Calculated properties

Nb₄AlC₂ (Cmcm, no. 63) was studied in DFT (r2SCAN), where its volumetric mass density equals 7.14 g/cm^3, its energy relative to the most stable decomposition products equals 46 meV atom⁻¹, its cohesive energy (E_coh) equals 6.91 eV/atom and its density of states at the Fermi energy equals 0.41 per eV per atom.
Within r2SCAN+U+rVV10, K₆Na₂MnMo₆O₂₄·12H₂O (R-3m, no. 166) is found to have a volumetric mass density of 2.88 g/cm^3 and an energy relative to the most stable decomposition products of 2 meV atom⁻¹.
Within r2SCAN+rVV10, SrPd₂As₂ (I4/mmm, no. 139) is found to have a heat of formation of -0.85 eV/atom.
MnFeAl₄ (P4/mmm, no. 123) was studied in DFT (r2SCAN), where its volumetric mass density equals 4.54 g/cm^3, its energy relative to the most stable decomposition products equals 35 meV atom⁻¹, its cohesive energy (E_coh) equals 3.93 eV/atom and its density of states at the Fermi energy equals 0.21 per eV per atom.